Computed values

When a substitutional Ag impurity at the Cu site in CuAsO4 (I-4) (1 in 4) is calculated with r²SCAN, the unit-cell edge length a is 5.709 Å, the lattice parameter c is 4.777 Å, the average distance from the dopant site to its 4 nearest neighbors is 1.987 Å and the volume change per atom is 1.782 %.